ωB97M-V/SMD//B3LYP-D4 with no outer waters predicts that the monoanion [Zn(NO$_{3}$)$_{3}$(H$_{2}$O)$_{3}$]⁻ in water solution (octahedral, singlet, ligand bound by 3 O; ligand, in any protonation state: nitrate) has a highest occupied orbital eigenvalue ε$_{H}$ of -10.305 eV, an energy of the lowest unoccupied molecular orbital (which may be diffuse) of 0.597 eV, a continuum solvation free energy ΔG$_{solv}$ of -241.6 kJ/mol and a dipole moment relative to the centre of mass of 11.33 D. ωB97M-V/SMD//B3LYP-D4 with no outer waters predicts that the aqueous species TiO(C$_{2}$H$_{3}$O$_{2}$)$_{2}$(OH)$_{2}$²⁻ (distorted octahedral, singlet, ligand bound by 3 carboxyl O; ligand, in any protonation state: acetate) has a highest occupied orbital eigenvalue ε$_{H}$ of -9.649 eV, an energy of the lowest unoccupied molecular orbital (which may be diffuse) of 0.957 eV, a continuum solvation free energy ΔG$_{solv}$ of -868.6 kJ/mol and a dipole moment relative to the centre of mass of 14.36 D. ωB97M-V/SMD//B3LYP-D4 with no outer waters gives the neutral complex [TiCl$_{3}$(H$_{2}$O)$_{3}$] in water (octahedral, doublet) a highest occupied orbital eigenvalue ε$_{H}$ of -8.582 eV, an energy of the lowest unoccupied molecular orbital (which may be diffuse) of 0.105 eV, a continuum solvation free energy ΔG$_{solv}$ of -142.6 kJ/mol and an electric dipole moment of 10.80 D. ωB97M-V/SMD//B3LYP-D4 with no outer waters predicts that aqueous [Co(CH2N5)2(OH)(H2O)]⁻ (tetrahedral, quartet, ligand bound by 2 ring N; ligand, in any protonation state: 5-aminotetrazolate) has a highest occupied orbital eigenvalue ε$_{H}$ of -8.512 eV, an energy of the lowest unoccupied molecular orbital (which may be diffuse) of 0.780 eV, a continuum solvation free energy ΔG$_{solv}$ of -304.0 kJ/mol and a dipole moment relative to the centre of mass of 10.99 D. ωB97M-V/SMD//B3LYP-D4 with no outer waters gives aqueous-phase [Pt(C$_{2}$H$_{8}$N$_{2}$)$_{2}$]2+ (square planar, singlet, ligand bound by 4 amine N; ligand, in any protonation state: ethylenediamine) a highest occupied orbital eigenvalue ε$_{H}$ of -9.624 eV, an energy of the lowest unoccupied molecular orbital (which may be diffuse) of 0.651 eV, a continuum solvation free energy ΔG$_{solv}$ of -787.6 kJ/mol and a dipole moment relative to the centre of mass of 0.00 D. ωB97M-V/SMD//B3LYP-D4 with no outer waters gives the neutral complex [Mn(NO$_{3}$)$_{2}$(H$_{2}$O)$_{4}$] in water (pentagonal bipyramidal, sextet, ligand bound by 3 O; ligand, in any protonation state: nitrate) a highest occupied orbital eigenvalue ε$_{H}$ of -9.813 eV, an energy of the lowest unoccupied molecular orbital (which may be diffuse) of 0.589 eV, a continuum solvation free energy ΔG$_{solv}$ of -140.5 kJ/mol and an electric dipole moment of 1.52 D. ωB97M-V/SMD//B3LYP-D4 with no outer waters gives aqueous [Ba(HO2)(OH)(H2O)6] (distorted square antiprismatic, singlet, ligand bound by 1 OH, protonated at coordinated O; ligand, in any protonation state: peroxide) a highest occupied orbital eigenvalue ε$_{H}$ of -9.085 eV, an energy of the lowest unoccupied molecular orbital (which may be diffuse) of 0.377 eV, a continuum solvation free energy ΔG$_{solv}$ of -180.4 kJ/mol and an electric dipole moment of 11.52 D. ωB97M-V/SMD//B3LYP-D4 with no outer waters gives the neutral complex [Pt(C$_{3}$H$_{4}$N$_{2}$)(OH)$_{4}$(H$_{2}$O)] in water (octahedral, singlet, ligand bound by 1 ring N, protonated at ring N; ligand, in any protonation state: imidazole) a highest occupied orbital eigenvalue ε$_{H}$ of -9.385 eV, an energy of the lowest unoccupied molecular orbital (which may be diffuse) of 0.474 eV, a continuum solvation free energy ΔG$_{solv}$ of -163.3 kJ/mol and an electric dipole moment of 12.74 D. ωB97M-V/SMD//B3LYP-D4 with no outer waters gives aqueous [Zr(C6H5O3)(OH)3(H2O)] (distorted octahedral, singlet, ligand bound by 1 carbonyl O and 1 phenolic O; ligand, in any protonation state: maltolate) a highest occupied orbital eigenvalue ε$_{H}$ of -8.599 eV, an energy of the lowest unoccupied molecular orbital (which may be diffuse) of 0.383 eV, a continuum solvation free energy ΔG$_{solv}$ of -140.6 kJ/mol and an electric dipole moment of 14.23 D. ωB97M-V/SMD//B3LYP-D4 with no outer waters predicts that the monoanion [Hf(H$_{3}$SiO$_{4}$)$_{2}$(OH)$_{3}$(H$_{2}$O)]⁻ in water solution (octahedral, singlet, ligand bound by 2 O, protonated at O ×6; ligand, in any protonation state: silicate) has a highest occupied orbital eigenvalue ε$_{H}$ of -10.425 eV, an energy of the lowest unoccupied molecular orbital (which may be diffuse) of 0.547 eV, a continuum solvation free energy ΔG$_{solv}$ of -372.7 kJ/mol and a dipole moment relative to the centre of mass of 8.00 D. ωB97M-V/SMD//B3LYP-D4 with no outer waters predicts that [Cd(C$_{6}$H$_{5}$O$_{2}$)(H$_{2}$O)$_{4}$]⁺ in aqueous solution (distorted octahedral, singlet, ligand bound by 1 phenolic O and 1 phenolic OH, protonated at coordinated phenolic O; ligand, in any protonation state: catecholate) has a highest occupied orbital eigenvalue ε$_{H}$ of -7.737 eV, an energy of the lowest unoccupied molecular orbital (which may be diffuse) of 0.324 eV, a continuum solvation free energy ΔG$_{solv}$ of -378.3 kJ/mol and a dipole moment relative to the centre of mass of 17.95 D. ωB97M-V/SMD//B3LYP-D4 with no outer waters gives aqueous [Co(C6H6O7)(H2O)3]⁺ (octahedral, singlet, ligand bound by 1 alcohol OH and 2 carboxyl O, protonated at carboxyl O and coordinated alcohol O; ligand, in any protonation state: citrate) (remark: a species may have a lower form) a highest occupied orbital eigenvalue ε$_{H}$ of -10.523 eV, an energy of the lowest unoccupied molecular orbital (which may be diffuse) of -0.755 eV, a continuum solvation free energy ΔG$_{solv}$ of -451.4 kJ/mol and a dipole moment relative to the centre of mass of 19.64 D. ωB97M-V/SMD//B3LYP-D4 with no outer waters gives aqueous-phase [Ti(C$_{6}$H$_{5}$O)(OH)(H$_{2}$O)$_{4}$]2+ (octahedral, singlet, ligand bound by 1 phenolic O; ligand, in any protonation state: phenolate) a highest occupied orbital eigenvalue ε$_{H}$ of -9.011 eV, an energy of the lowest unoccupied molecular orbital (which may be diffuse) of -0.696 eV, a continuum solvation free energy ΔG$_{solv}$ of -915.2 kJ/mol and a dipole moment relative to the centre of mass of 20.16 D. ωB97M-V/SMD//B3LYP-D4 with no outer waters predicts that the neutral complex [Mn(C$_{6}$H$_{5}$O$_{7}$)(H$_{2}$O)$_{3}$] in water (octahedral, quintet, ligand bound by 1 alcohol O and 2 carboxyl O, protonated at carboxyl O; ligand, in any protonation state: citrate) has a highest occupied orbital eigenvalue ε$_{H}$ of -9.650 eV, an energy of the lowest unoccupied molecular orbital (which may be diffuse) of -1.146 eV, a continuum solvation free energy ΔG$_{solv}$ of -316.6 kJ/mol and an electric dipole moment of 25.17 D. ωB97M-V/SMD//B3LYP-D4 with no outer waters gives aqueous-phase [Rh(CH$_{3}$N$_{5}$)(OH)(H$_{2}$O)$_{4}$]2+ (octahedral, singlet, ligand bound by 1 ring N, protonated at ring N; ligand, in any protonation state: 5-aminotetrazolate) a highest occupied orbital eigenvalue ε$_{H}$ of -9.691 eV, an energy of the lowest unoccupied molecular orbital (which may be diffuse) of -0.113 eV, a continuum solvation free energy ΔG$_{solv}$ of -885.7 kJ/mol and a dipole moment relative to the centre of mass of 7.27 D.